Q: What does r2SCAN with HSE06 band edges give for a cadmium contact to beryllium telluride (001) (remark: this method failed a lab check: a barrier's change between two contacts on one III–V crystal; this method failed a lab check: a barrier's change between two nitrides or other such compounds on Si or Ge)?
A: The n-type Schottky barrier is 1.95 eV and the p-type Schottky barrier is 0.460 eV.

Q: What does r2SCAN+rVV10 with HSE06 band edges give for zirconium monotelluride (10-11) on top of hexagonal gallium nitride (11-20) (remark: this method failed a lab check: a barrier's change between two metals on one substrate)?
A: The n-type Schottky barrier is 0.938 eV and the p-type Schottky barrier is 2.26 eV.

Task: estimate the r2SCAN+rVV10 with HSE06 band edges result for the ML platinum disulfide/HfSiS interface (remark: this method failed a lab check: a barrier's change between two contacts, against spectra).
Answer: n-type Schottky barrier 0.647 eV and p-type Schottky barrier 2.00 eV

Task: estimate the r2SCAN+rVV10 with HSE06 band edges result for P-62m Pd2Si(0001) on P-3m1 MgO2H2(0001) (remark: this method failed a lab check: a barrier's change between two metals on one substrate).
Answer: n-type Schottky barrier 4.40 eV and p-type Schottky barrier 2.14 eV

Q: What does r2SCAN+rVV10 with HSE06 band edges give for titanium carbide (100) on top of cadmium oxide (100) (remark: this method failed a lab check: a barrier's change between two metals on one substrate)?
A: The n-type Schottky barrier is -0.753 eV and the p-type Schottky barrier is 1.63 eV.

Task: estimate the r2SCAN+rVV10 with HSE06 band edges result for Pt2B(0001) on top of zinc silicon nitride (120) (remark: this method failed a lab check: a barrier's change between two metals on one substrate).
Answer: n-type Schottky barrier 2.75 eV and p-type Schottky barrier 2.13 eV

Q: What does r2SCAN+rVV10 with HSE06 band edges give for gold(110) on top of ZnPdF6(12-32), fit 2 (remark: this method failed a lab check: a barrier's change between two metals on one substrate)?
A: The n-type Schottky barrier is 0.704 eV and the p-type Schottky barrier is 3.20 eV.

Q: What does r2SCAN+rVV10 with HSE06 band edges give for ruthenium(10-11) on top of boron arsenide (110) (remark: this method failed a lab check: a barrier's change between two metals on one substrate)?
A: The n-type Schottky barrier is 1.24 eV and the p-type Schottky barrier is 0.511 eV.

Q: What does r2SCAN+rVV10 with HSE06 band edges give for I4/m Ti5Te4(110) on Pnma MoO3(100) (remark: this method failed a lab check: a barrier's change between two metals on one substrate)?
A: The n-type Schottky barrier is 0.268 eV and the p-type Schottky barrier is 2.94 eV.

Q: What does r2SCAN+rVV10 with HSE06 band edges give for TiW(100) [bcc (100)] on top of cubic gallium nitride (100), fit 2 (remark: this method failed a lab check: a barrier's change between two metals on one substrate)?
A: The n-type Schottky barrier is 0.697 eV and the p-type Schottky barrier is 2.31 eV.

Q: What does r2SCAN with HSE06 band edges give for ZrGe on Ge(110)?
A: The n-type Schottky barrier is 0.638 eV and the p-type Schottky barrier is 0.0147 eV.

Q: What does r2SCAN with HSE06 band edges give for a hafnium carbide contact to gallium phosphide (110) (remark: this method failed a lab check: a barrier's change between two contacts on one III–V crystal; this method failed a lab check: a barrier's change between two nitrides or other such compounds on Si or Ge)?
A: The n-type Schottky barrier is 0.951 eV and the p-type Schottky barrier is 1.28 eV.

Task: estimate the r2SCAN+rVV10 with HSE06 band edges result for pentatitanium trisilicide (10-10) on top of rhombohedral alumina(01-12) (remark: this method failed a lab check: a barrier's change between two metals on one substrate).
Answer: n-type Schottky barrier 3.10 eV and p-type Schottky barrier 5.10 eV

Q: What does r2SCAN+rVV10 with HSE06 band edges give for aluminum(100) on top of potassium tetrachloroplatinate (111) (remark: this method failed a lab check: a barrier's change between two metals on one substrate)?
A: The n-type Schottky barrier is 0.598 eV and the p-type Schottky barrier is 2.47 eV.

Q: What does r2SCAN+rVV10 with HSE06 band edges give for dimolybdenum carbide (101) on top of molybdenum trioxide (100) (remark: this method failed a lab check: a barrier's change between two metals on one substrate)?
A: The n-type Schottky barrier is 0.247 eV and the p-type Schottky barrier is 2.96 eV.

Q: What does r2SCAN+rVV10 with HSE06 band edges give for Fm-3m Pt(111) on R-3 ZnTiO3(10-14) (remark: this method failed a lab check: a barrier's change between two metals on one substrate)?
A: The n-type Schottky barrier is 1.85 eV and the p-type Schottky barrier is 2.91 eV.